* C6H16Al2Cl4N2 [P-1], -1% uniaxial strain along [010]: DFT (LDA) calculated band gap 5.45 eV
* triclinic C4H6N4O3S2 [P-1], at 4 GPa: r2SCAN+D3(BJ)-ATM calculated band gap 3.32 eV
* cubic TiMnIrRu [F-43m]: PET-OMat-S (machine-learned potential) volume 14.3 Å³ per atom
* orthorhombic K2Al2O2TeS [Pmm2]: DFT-PBEsol energy of formation -1.49 eV per atom